Crystal; Symmetry; Case; Functional; Remark; Result
free pair of neutral neon and phosphorus atoms; -; lowest-energy state found, zero impact parameter, as a function of c.m. collision energy; scalar-relativistic ωB97M-V; not checked against measurements; "minimum internuclear distance at a collision energy of 1000 eV 0.3496 Å; minimum internuclear distance at a collision energy of 3000 eV 0.2146 Å"
tetragonal (P42/nmc) Hf0.5Zr0.5O2; -; clamped to the polar phase's (101) plane at 0% biaxial strain, in its own lowest orientation, one quasi-random Hf16Zr16O64 cell; DFT (PBEsol); the same calculation in r2SCAN+rVV10 missed its lab check; "tr(ε^S)/3 (static, relative) 60.8; out-of-plane static permittivity at fixed strain, fourfold axis about 45° from the film normal 51.0; lowest principal clamped static permittivity ε^S 18.8; intermediate principal value of the clamped static dielectric tensor 79.0; greatest principal value of the static relative permittivity tensor at zero strain change 84.7"
an extra Na atom in hydrogenated amorphous silicon carbonitride (SiCN:H) with 39% H; -; charge +1, mean over cells' lowest sites; DFT (r2SCAN); the glass is a bond-switching model; "Na Bader charge 0.90 e; total magnetization 0 μB"
single Ru adatom on Ru(0001) under 3% biaxial compressive strain; -; -; DFT (PBEsol); "not checked against measurements; functionals disagree on its spin"; Ea for hopping along the fast-diffusion direction 0.448 eV
4H-silicon carbide; P6_3mc; vacancy on the silicon sublattice (V_Si), 4H polytype, charge -3, spin 1/2, on the quasi-cubic site of Si, about Cs symmetry, nucleus: Si with 4 C at 1.83 to 1.91 Å, 1.83 Å from the atom with the most spin, mean of 2 alike; DD-PBE0 on HSE06 geometries; the isotropic part lacks core polarization; "isotropic hyperfine constant a(²⁹Si) 28.4 MHz; ²⁹Si anisotropic hyperfine parameter b (with A∥ = a + 2b) 0.59 MHz"
CH3CHCHCCH adsorbed on Mo(321); -; -; rev-vdW-DF2; this method missed its lab check on binding energies; "harmonic ΔG_ads at 200 °C, 10 Pa -3.16 eV; harmonic ΔG_ads at 300 °C, 10 Pa -2.84 eV; harmonic ΔG_ads at 400 °C, 10 Pa -2.53 eV"
c-indium oxide; -; beryllium replacing indium (Be_In), 6-fold O-coordinated In site, mean distance 2.19 Å, total magnetic moment 1 μB for q = 0 and 0 μB for q = -1; HISS; the same atoms are lower as another defect; "ΔQ (0/-1) 3.23 amu^½ Å; maximum displacement of any atom between the q = 0 and q = -1 geometries 0.17 Å"
diamond cubic silicon; Fd-3m; iron at an interstitial site next to a substitutional gallium atom (Fe_i–Ga_Si), charge 0, spin 3/2, about C3v symmetry, nucleus: Ga with 4 Si at 2.33 to 2.44 Å and 1 Fe at 2.49 Å, part of the defect, 2.49 Å from the atom with the most spin; PBEsol on HSE06 geometries; the isotropic part lacks core polarization; "A_iso(⁶⁹Ga) -10.1 MHz; Ga-69 dipolar hyperfine constant A_dip (A∥ = A_iso + 2A_dip) -3.92 MHz"